perovskite cell of 4 SrTiO3 units with 1 of its titanium atoms replaced by hafnium, (110) film at 0% biaxial strain, space group P1 by DD-PBE0 on r2SCAN+rVV10 geometries (remark: not checked against measurements; for one orientation of the dopants) → theoretical VBM–CBM gap 3.89 eV
Hf0.5Zr0.5O2 in the monoclinic P21/c phase with cation-site fractions of 6.25% La and 6.25% Sc and a compensating O-site vacancy fraction of 3.12%, stress-free, one quasi-random Hf14Zr14La2Sc2O62 cell by LDA (remark: not checked against measurements) → theoretical VBM–CBM gap (counting any defect levels) 3.84 eV
polar orthorhombic (Pca21) Hf0.5Zr0.5O2 with Y on 6.25% of the cation sites and compensating vacancies on 1.56% of the O sites, (111) film at -2% biaxial strain, one quasi-random Hf15Zr15Y2O63 cell, uniform polarization reversal with the polar and spacer layers swapping roles by HSE06 on r2SCAN+rVV10 geometries → theoretical VBM–CBM gap (at the transition state) 5.16 eV
Al-doped rocksalt Ga0.75Sc0.25N with 16.7% of the cation sites substituted, stress-free, one quasi-random Ga28Sc12Al8N48 cell by PBEsol (remark: the same calculation in HSE06 missed its lab check) → theoretical VBM–CBM gap (counting any defect levels) 1.74 eV
(010)-oriented 180° domain boundary in polar orthorhombic HfO2, space group Pca2_1, with the tetragonal pattern kept and the polar layers shifted by half a cell, strained across the polar axis by -3% along a and 0% along b by HSE06 on r2SCAN+rVV10 geometries (remark: not checked against measurements) → theoretical VBM–CBM gap (of a single domain, on the supercell's k-mesh) 6.07 eV, theoretical VBM–CBM gap (with the walls, on the supercell's k-mesh) 6.01 eV, valence band maximum referenced to the monodomain VBM 0.06 eV, conduction band edge relative to a single domain's -0.01 eV
planar-constrained hexagonal h-AlN with 33.3% of the cations replaced by Sc, clamped to the wurtzite phase's (0001) plane at -3% biaxial strain, one quasi-random Al32Sc16N48 cell by r2SCAN (remark: the same calculation in HSE06 missed its lab check) → theoretical VBM–CBM gap (counting any defect levels) 1.95 eV
Al-doped rutile TiO2 with 1 Al replacing Ti and 1 interstitial H per 8 formula units, lowest arrangement found, (110) film clamped to the lattice of RuO2, space group P1 by DD-PBE0 on r2SCAN+rVV10 geometries (remark: not checked against measurements) → theoretical VBM–CBM gap 3.52 eV
layered hexagonal (held flat) AlN with In on 8.33% of the cation sites, clamped to the wurtzite phase's (0001) plane at 0% biaxial strain, one quasi-random Al44In4N48 cell by r2SCAN+rVV10 (remark: the same calculation in HSE06 missed its lab check) → theoretical VBM–CBM gap (counting any defect levels) 3.49 eV
PbTiO3 (4H), stress-free, space group Cmc21 by HSE06 on r2SCAN+rVV10 geometries (remark: not checked against measurements; functionals give different forms of the 4H hexagonal cell; the 4H hexagonal cell's phonons weren't tested) → theoretical VBM–CBM gap 3.67 eV
zinc blende AlN with Gd on 41.7% of the cation sites, stress-free, one quasi-random Al28Gd20N48 cell by HSE06 on r2SCAN+rVV10 geometries (remark: this method missed its lab check; 4f levels left out) → theoretical VBM–CBM gap (counting any defect levels) 3.07 eV
(Al, Ta)-codoped t-Hf0.5Zr0.5O2 (P42/nmc) with dopants on 12.5% and 12.5% of cation sites, respectively, stress-free, one quasi-random Hf12Zr12Al4Ta4O64 cell by HSE06 (remark: not checked against measurements; the tetragonal cell is distorted, and is tetragonal only on average) → theoretical VBM–CBM gap (counting any defect levels) 5.29 eV
P21/c ZrO2 with 6.25% of the cations replaced by Y, charge-balanced by O vacancies at 1.56% site concentration, stress-free, one quasi-random Zr30Y2O63 cell by PBEsol (remark: not checked against measurements) → theoretical VBM–CBM gap (counting any defect levels) 3.59 eV
antipolar Pbca-HfO2 with 3.12% of the host cations replaced by calcium and 1.56% of the oxygen sites left vacant to compensate, clamped to the polar phase's (001) plane at +2% biaxial strain, in its own lowest orientation, one quasi-random Hf31CaO63 cell by r2SCAN+rVV10 (remark: not checked against measurements) → theoretical VBM–CBM gap (counting any defect levels) 4.64 eV
stack of MoSe2, WSe2 and WSe2 (bottom to top) in AbA BcB AbA stacking, sites lettered from the bottom, anions in capitals, strained to a common lattice by rev-vdW-DF2 with spin-orbit coupling (remark: not checked against measurements) → theoretical VBM–CBM gap 0.94 eV
vacancy-compensated ZB AlN (4.17% of cation sites and 4.17% of N sites vacant), stress-free, Al46N46 cell by HSE06 on r2SCAN+rVV10 geometries (remark: this method missed its lab check) → theoretical VBM–CBM gap (counting any defect levels) 1.57 eV
a 4-layer stack of H-MoTe2 in AbA BcB CaC AbA stacking, sites lettered from the bottom, anions in capitals by LDA (remark: not checked against measurements) → theoretical VBM–CBM gap 0.76 eV
Ca and Si co-doped wurtzite AlN (8.33% and 8.33% of cation sites, respectively), stress-free, one quasi-random Al40Ca4Si4N48 cell, uniform polarization reversal through the layered hexagonal structure by HSE06 on r2SCAN+rVV10 geometries → theoretical VBM–CBM gap (at the transition state) 4.10 eV
planar-constrained hexagonal h-AlN with 50% of the cations replaced by Lu, stress-free, one quasi-random Al24Lu24N48 cell by HSE06 on r2SCAN+rVV10 geometries (remark: this method missed its lab check) → theoretical VBM–CBM gap (counting any defect levels) 2.17 eV
tetragonal (P42/nmc) phase of Hf0.5Zr0.5O2 doped with Cd on 3.12% of cation sites, with 1.56% of the O sites vacant for charge compensation, stress-free, one quasi-random Zr16Hf15CdO63 cell by HSE06 (remark: not checked against measurements) → theoretical VBM–CBM gap (counting any defect levels) 5.23 eV
planar-constrained hexagonal h-AlN with 4.17% of the cations replaced by B, clamped to the wurtzite phase's (0001) plane at -3% biaxial strain, one quasi-random Al46B2N48 cell by r2SCAN (remark: the same calculation in HSE06 missed its lab check) → theoretical VBM–CBM gap (counting any defect levels) 4.45 eV
SrZrO3 crystallized in a perovskite lattice, (110) film at +2% biaxial strain, space group Pnma by DD-PBE0 on r2SCAN+rVV10 geometries (remark: not checked against measurements) → theoretical VBM–CBM gap 5.61 eV
rutile TiO2 codoped with 4 Ga_Ti and 4 Sb_Ti per 8 f.u., lowest arrangement found, stress-free, space group P-421m by HSE06 on r2SCAN+rVV10 geometries (remark: not checked against measurements) → theoretical VBM–CBM gap 3.05 eV
polar o-phase of ZrO2 (Pca2_1) with Si substituting 6.25% of the cations and 3.12% of the O sites left vacant without charge compensation, stress-free, one quasi-random Zr30Si2O62 cell by LDA (remark: not checked against measurements) → theoretical VBM–CBM gap (counting any defect levels) 0.99 eV
Al0.75Sc0.25N:Zr with compensating cation vacancies, layered hexagonal with the layers fixed flat, cation-site fractions 18.8% Zr and 6.25% vacant, stress-free, one quasi-random Al24Sc12Zr9N48 cell by r2SCAN+rVV10 (remark: the same calculation in HSE06 missed its lab check) → theoretical VBM–CBM gap (counting any defect levels) 1.70 eV